Calculated properties

We ran r²SCAN on a (110)-oriented surface of PdAuAgCu (P4mm, #99) (film 8.1 angstroms in thickness) (remark: doubtful) and found that its D(E) averaged from about 0.2 eV below to about 0.2 eV above E_F is 0.381 states/eV per atom.
We ran GGA-PBEsol on a (001) film of Ca4LaSe5 (about 15 Å thick ({100} on the underlying cubic axes), with Sr for the outermost Ca) and found that its D(E) averaged from about 0.2 eV below to about 0.2 eV above E_F is 0.162 states/eV per atom.
When the (100) surface of TiIrAl2 (I-4m2) (11.7 Å film) is calculated with r²SCAN+SOC, the D(E) averaged from about 0.2 eV below to about 0.2 eV above E_F is 0.485 states/eV per atom.
When a (110)-oriented surface of Mg2YAg (F-43m, #216) (film 7.4 angstroms in thickness) is calculated with GGA-PBEsol, the D(E) averaged from about 0.2 eV below to about 0.2 eV above E_F is 0.885 states/eV per atom.
We ran r²SCAN on the (11-20) surface of Au2SnSb (R3m) (6.2 Å film) and found that its D(E) averaged from about 0.2 eV below to about 0.2 eV above E_F is 0.459 states/eV per atom.
When a (11-20)-oriented surface of RuPtAl4 (R-3m, #166) (film 8.3 angstroms in thickness) is calculated with r²SCAN, the D(E) averaged from about 0.2 eV below to about 0.2 eV above E_F is 0.372 states/eV per atom.
We ran DFT-LDA on ZrTiTe3 (P21/m, #11) and found that its D(E) averaged from about 0.2 eV below to about 0.2 eV above E_F is 0.631 states/eV per atom.
When the (110) surface of V4Mo5 (I4/mmm) (12.9 Å film) is calculated with SCAN+rVV10, the D(E) averaged from about 0.2 eV below to about 0.2 eV above E_F is 0.750 states/eV per atom.
When a (11-20)-oriented surface of Ti2InN (R-3m, #166) (film 6.1 angstroms in thickness) is calculated with GGA-PBEsol, the D(E) averaged from about 0.2 eV below to about 0.2 eV above E_F is 0.690 states/eV per atom.
When BaNiCu2 (R-3m, #166) is calculated with GGA-PBEsol, the D(E) averaged from about 0.2 eV below to about 0.2 eV above E_F is 0.565 states/eV per atom, the mean Fermi speed is 4.552 10⁵ m/s, the arithmetic mean of the Voigt and Reuss shear moduli is 24.30 GPa, the Young's modulus E in the Hill approximation is 64.82 GPa, the single-crystal elastic constant C11 is 151.7 GPa and the single-crystal elastic constant C12 is 57.70 GPa.
We ran r²SCAN on the (001) surface of LaAlGe2 (Cmcm) (9.4 Å film) (remark: doubtful) and found that its D(E) averaged from about 0.2 eV below to about 0.2 eV above E_F is 0.265 states/eV per atom.
We ran DFT-LDA on the (100) surface of Ti6Ni2N (C2/m) (20.1 Å film) and found that its D(E) averaged from about 0.2 eV below to about 0.2 eV above E_F is 1.067 states/eV per atom.
We ran GGA-PBEsol on a (101)-oriented surface of ordered W1.5Mo0.5Cr (P4/mmm, #123) (film 11.6 angstroms in thickness) and found that its D(E) averaged from about 0.2 eV below to about 0.2 eV above E_F is 0.925 states/eV per atom.
We ran r²SCAN on ScNi2Zn (P4/mmm, #123) and found that its D(E) averaged from about 0.2 eV below to about 0.2 eV above E_F is 0.394 states/eV per atom.
We ran GGA-PBEsol on a (100)-oriented surface of Y2ScTe2 (P4/mbm, #127) (film 12.0 angstroms in thickness) and found that its D(E) averaged from about 0.2 eV below to about 0.2 eV above E_F is 1.093 states/eV per atom.
We ran r²SCAN+SOC on a (101)-oriented surface of Hf5MoRu4 (P4/mmm, #123) (film 12.6 angstroms in thickness) and found that its D(E) averaged from about 0.2 eV below to about 0.2 eV above E_F is 0.521 states/eV per atom.
When a (10-10)-cut slab of LuAgSn (~8 Å thick, outermost Ag replaced by Au) is calculated with GGA-PBEsol, the D(E) averaged from about 0.2 eV below to about 0.2 eV above E_F is 0.682 states/eV per atom.
When TiTa2Ge2 (P4/mbm, #127) is calculated with GGA-PBEsol, the D(E) averaged from about 0.2 eV below to about 0.2 eV above E_F is 0.340 states/eV per atom, the arithmetic mean of the Voigt and Reuss shear moduli is 110.5 GPa, the Young's modulus E in the Hill approximation is 277.6 GPa, the single-crystal elastic constant C11 is 316.1 GPa, the single-crystal elastic constant C12 is 116.0 GPa and the single-crystal elastic constant C13 is 134.7 GPa.
When a (110)-oriented surface of Pt5Al (P4/mmm, #123) (film 9.8 angstroms in thickness) is calculated with r²SCAN, the D(E) averaged from about 0.2 eV below to about 0.2 eV above E_F is 0.957 states/eV per atom.
When a (0001)-oriented surface of V3C2 (R-3c, #167) (film 9.1 angstroms in thickness) is calculated with rMS-RPBEl, the D(E) averaged from about 0.2 eV below to about 0.2 eV above E_F is 0.775 states/eV per atom.
When the (0001) surface of Ta3W (R-3m) (3.8 Å film) is calculated with r²SCAN, the D(E) averaged from about 0.2 eV below to about 0.2 eV above E_F is 0.825 states/eV per atom.
When a (11-20)-oriented surface of MgYAu2Zn2 (P-3m1, #164) (film 6.7 angstroms in thickness) is calculated with r²SCAN+D3(BJ), the D(E) averaged from about 0.2 eV below to about 0.2 eV above E_F is 0.603 states/eV per atom.
When LaTiO3 (lanthanum titanium trioxide) (C2/m, #12) is calculated with MGGAC, the D(E) averaged from about 0.2 eV below to about 0.2 eV above E_F is 0.213 states/eV per atom.
We ran GGA-PBEsol on a (110)-oriented surface of TiTaIr2 (P4/mmm, #123) (film 4.1 angstroms in thickness) and found that its D(E) averaged from about 0.2 eV below to about 0.2 eV above E_F is 1.067 states/eV per atom.
When the (010) surface of PtAg (Pmmn) (7.1 Å film) is calculated with HSE, the D(E) averaged from about 0.2 eV below to about 0.2 eV above E_F is 0.458 states/eV per atom.
When the (110) surface of MoNiAu2 (P4mm) (5.8 Å film) is calculated with GGA-PBEsol, the D(E) averaged from about 0.2 eV below to about 0.2 eV above E_F is 1.000 states/eV per atom.
We ran GGA-PBEsol on the (110) surface of ZrNiCuAl (F-43m) (6.5 Å film) and found that its D(E) averaged from about 0.2 eV below to about 0.2 eV above E_F is 0.727 states/eV per atom.
We ran r²SCAN on Y3Sc2 (C2/c, #15) and found that its D(E) averaged from about 0.2 eV below to about 0.2 eV above E_F is 1.736 states/eV per atom.
When the (100) surface of CaPtAl (P4/nmm) (6.3 Å film) is calculated with r²SCAN (remark: doubtful), the D(E) averaged from about 0.2 eV below to about 0.2 eV above E_F is 0.426 states/eV per atom.
We ran HSE on a (110)-oriented surface of MgHfZrZn (P4mm, #99) (film 6.5 angstroms in thickness) and found that its D(E) averaged from about 0.2 eV below to about 0.2 eV above E_F is 0.778 states/eV per atom.
When a (11-20)-oriented surface of Ag2CuAl2 (R3m, #160) (film 4.3 angstroms in thickness) is calculated with HSE (remark: doubtful), the D(E) averaged from about 0.2 eV below to about 0.2 eV above E_F is 0.406 states/eV per atom.
We ran r²SCAN on the (11-20) surface of Sc4Pt2AuAg (R-3m) (4.7 Å film) and found that its D(E) averaged from about 0.2 eV below to about 0.2 eV above E_F is 0.890 states/eV per atom.